DFT results

monoclinic Ga3Al2BN6 (Cm) (at 2 GPa) was studied in PBEsol, where its first-shell B bond distance (max.) equals 1.773 Å and its relative change in volume ΔV/V0 equals -0.933 %.

monoclinic FeCoPt2B4 (Pm) (+1.6% (100) biaxial strain) was studied in LDA, where its first-shell B bond distance (max.) equals 2.256 Å and its out-of-plane strain ε⊥ for the (100) orientation equals -1.353 %.

Within PBE, orthorhombic Os2B3C (Pmn21) is found to have a first-shell B bond distance (max.) of 1.897 Å.

orthorhombic MoCoB (Pnma) (+1% (010) biaxial strain) was studied in PBE, where its first-shell B bond distance (max.) equals 2.445 Å and its out-of-plane strain ε⊥ for the (010) orientation equals -0.939 %.

Within PBEsol, orthorhombic VMnAl2B2 (Amm2) (+1% (001) biaxial strain) is found to have a first-shell B bond distance (max.) of 1.732 Å and an out-of-plane strain ε⊥ for the (001) orientation of -0.907 %.

Within PBEsol, monoclinic MnPt2CoB2 (Cm) (+2.4% (001) biaxial strain) is found to have a first-shell B bond distance (max.) of 1.948 Å and an out-of-plane strain ε⊥ for the (001) orientation of -3.134 %.

orthorhombic V3B4 (Immm) (+0.8% (001) biaxial strain) was studied in PBEsol, where its first-shell B bond distance (max.) equals 1.761 Å and its out-of-plane strain ε⊥ for the (001) orientation equals -0.290 %.

Within r2SCAN, orthorhombic Ga2BP3 (Imm2) (at 10 GPa) is found to have a first-shell B bond distance (max.) of 2.037 Å and a relative change in volume ΔV/V0 of -7.702 %.

B4N3As (Pmm2) (-0.5% biaxial strain in the (100) plane) was studied in PBEsol, where its first-shell B bond distance (max.) equals 1.669 Å and its out-of-plane strain ε⊥ for the (100) orientation equals 0.249 %.

orthorhombic CrB (+2% strain applied along the [010] axis) was studied in r2SCAN, where its first-shell B bond distance (max.) equals 1.772 Å and its mean strain normal to the load axis equals -0.437 %.

orthorhombic Al3B5N8 (Amm2) (at 4 GPa) was studied in r2SCAN+D3(BJ), where its first-shell B bond distance (max.) equals 1.511 Å and its relative change in volume ΔV/V0 equals -9.123 %.

orthorhombic Cr3B4 (Immm) was studied in PBEsol, where its first-shell B bond distance (max.) equals 1.746 Å.

monoclinic MoCrB8 (C2/m) (+0.8% strain applied along the [010] axis) was studied in PBEsol, where its first-shell B bond distance (max.) equals 2.271 Å and its mean strain normal to the load axis equals -0.119 %.

Within PBE, GaB2P3 (Cmc21) (+2.4% biaxial strain in the (100) plane) is found to have a first-shell B bond distance (max.) of 2.166 Å and an out-of-plane strain ε⊥ for the (100) orientation of -0.619 %.

orthorhombic Fe4CdB4Pb (Cmmm) (at 16 GPa) was studied in PBE, where its first-shell B bond distance (max.) equals 1.762 Å and its relative change in volume ΔV/V0 equals -9.380 %.

monoclinic B3N2P (Cm) (+2.4% strain applied along the [010] axis) was studied in PBEsol, where its first-shell B bond distance (max.) equals 1.694 Å and its mean strain normal to the load axis equals -0.272 %.